DFT results

## tetragonal V2OCl2 (I4/mmm)
a study of an altermagnet's splitting in HSE06 (with r²SCAN's k-mesh correction) results
mean altermagnetic splitting in HSE06: 0.578 eV

## La2CuO4 (Cmce)
a study of an altermagnet's splitting in HSE06 (with r²SCAN's k-mesh correction) results
mean altermagnetic splitting in HSE06: 0.010 eV

## tetragonal Cr2PdO4 (I4_1/amd)
a test of r²SCAN+U's magnetic order (no splitting calculated) results
mean altermagnetic splitting in HSE06: 0.000 eV

## trigonal TcRb2F6 (P-3m1)
a test of r²SCAN's magnetic order (no splitting calculated) results
mean altermagnetic splitting in HSE06: 0.000 eV